First-principles data

* O vacancy holding one H in amorphous Ga-Zn oxide (Ga:Zn = 5:1), defect charge state 0, H environment: 3 bonded Ga (1.75, 2.03, 2.19 Å), nearest O (2.33 Å): DFT-r2SCAN (remark: a learned potential made the glass) net Bader charge of H -0.44 e
* amorphous Al2O3 with 7.2×10¹⁴ OH/cm², tris(dimethylamino)(methyl)silane adsorbed, 1.11 nm² supercell: rev-vdW-DF2//r²SCAN+rVV10 (remark: not checked against measurements; one patch of a glass that a learned potential made; the slab has a lower form) molecular adsorption energy (negative if bound) -1.00 eV
* bare NiSi(010), in the setting Pnma, whose b is the shortest axis, reacted Cr(CO)6 (split into C5CrO5 (on Ni and Si) and CO (on Ni)), coverage 0.89 per nm²: r²SCAN on r²SCAN+rVV10 geometries (remark: the thin slab distorts; the surface is metastable, as it has a lower form; other products may be lower) surface work function in the presence of the adsorbate 5.13 eV
* aqueous conversion of [Ti(C3H4O3)(OH)2(H2O)2] (distorted octahedral, singlet, ligand bound by 1 alcohol O and 1 carboxyl O) to [Ti(C3H5O3)(OH)3] (trigonal bipyramidal, singlet, ligand bound by 1 alcohol OH and 1 carboxyl O, protonated at coordinated alcohol O), balanced by liquid water; ligand, in any protonation state: L-lactate: PBE0-D3(BJ)/SMD//B3LYP-D4 with no outer waters (remark: not checked against measurements) standard ΔG at 25 °C 6.0 kJ/mol
* wurtzite Al0.75Sc0.25N with 16.7% La on the cation sublattice, (0001) film, biaxial strain ε = +3%, one quasi-random cation arrangement in an Al28Sc12La8N48 cell: r²SCAN+rVV10 Al effective coordination number 3.9, mean bond length around Al 1.937 Å, La effective coordination number 4.3, mean bond length around La 2.383 Å, Sc effective coordination number 4.0, mean bond length around Sc 2.125 Å
* N2O on clean Pt(111), molecular adsorption, coverage 0.94 nm⁻²: r²SCAN+rVV10 (remark: this method missed its lab check; at best metastable, as a reacted form is lower in r2SCAN+rVV10) E_ad (negative values indicate attraction to the surface) -0.29 eV
* an isolated pair of neutral Ar and Cd atoms, lowest electronic state found, positive if the Cd end is positive: scalar-relativistic r²SCAN dipole at 2.2 Å internuclear separation -3.13 D, dipole at 2.4 Å internuclear separation -2.46 D, dipole at 2.6 Å internuclear separation -1.85 D, dipole at 2.8 Å internuclear separation -1.34 D, dipole at 3 Å internuclear separation -0.95 D, dipole at 3.25 Å internuclear separation -0.60 D
* Mo(110) slab with an adatom, reaction Mo* + Hacac(g) → Mo(acac)(g) + 0.5 H2(g) at the added Mo atom (originally bonded to 4 Mo), 1.75 nm² surface cell: RPBE//r²SCAN+rVV10 (remark: not checked against measurements; another spin state is close in energy) net reaction energy per atom removed 3.62 eV
* the reaction Ru(cymene)(chd)* → Ru(cyclo[CH2CHCHCHCHCH])(cymene)* + H* on Ru(0001) precovered with 5.0 H per nm², 1.59 nm² cell, chd: 1,3-cyclohexadiene, cymene: p-cymene: rev-vdW-DF2 (remark: this method missed its lab check on clean surfaces' barriers; the search may have missed a lower arrangement of the layer; any barrier to entering the layer is left out) TS energy vs. gas-phase reactant -0.91 eV
* amorphous mixed oxide of indium, gallium and zinc in the atomic proportions 2:2:1, O atom (of a hydroxyl; neighbours In at 2.14 Å (which has 6 O), In at 2.15 Å (5 O); H at 0.963 Å; 0.96 Å from the defect) at interstitial H (charge -1; as a hydroxyl; nearest metals In at 2.6 Å, In at 2.6 Å, In at 2.8 Å, Zn at 3.1 Å and In at 3.2 Å): HSE06 ΔSCF on r²SCAN geometries (remark: a learned potential made the glass; metals trap two of the electrons, and in HSE06 such forms are almost never as stable as charge +1; includes a lasting rearrangement of the glass; without the cell's charged background, about 0.2 eV higher per unit of positive charge) ΔE_B(O 1s) with respect to the pristine-film O average 0.74 eV
* tetragonal TaAs (space group No. 109), freestanding NW (wire axis ∥ [110], D = 0.95 nm), periodic Ta10As10 cell of 20 atoms, current parallel to the wire, at 300 K: PBEsol on rescaled r²SCAN geometries (remark: not checked against measurements; partly reconstructed from the ideal cut) ballistic conductance G_b with E_F shifted by -0.2 eV 1.99 G₀, ballistic conductance G_b with E_F shifted by -0.1 eV 1.90 G₀, ballistic conductance G_b with E_F shifted by +0.1 eV 2.10 G₀, ballistic conductance G_b with E_F shifted by +0.2 eV 1.46 G₀
* gas-phase reaction InH2(NEtMe) → InH2 + NEtMe: PBE0-D3(BJ) interatomic distance from indium to the nitrogen atom of the leaving ligand in the reactant 2.025 Å, Wiberg-Mayer bond order to the leaving group (total) 1.00, relaxed force constant of the cleaved bond, before cleavage 284 N/m, sum of Bader atomic charges over the leaving ligand in the reactant -0.52 e, electronic dissociation energy to unrelaxed fragments 270 kJ/mol